DFT results

Within RPBE on rescaled r2SCAN geometries, an interstitial carbon atom paired with a substitutional phosphorus atom on the ruthenium site in hexagonal Ru [P63/mmc] (96 atoms in the defect-free supercell) (remark: not checked against measurements; the interaction reaches far, so further shells and periodic images may matter) is found to have a binding energy (of the most stable configuration found, positive if they attract) of 0.321 eV. Within PBEsol on rescaled r2SCAN geometries, the Al-S pair (Al on Mo's site and S on Mo's site) in Mo [Im-3m] (108-site supercell, 3.07 Å apart, on lattice sites 3.15 Å apart, sharing 4 host neighbours) (remark: the same calculation in r2SCAN missed its lab check on indium's pairs in Cu and Ag; may not be converged with the k-mesh) is found to have a binding energy (positive if they attract) of -0.099 eV.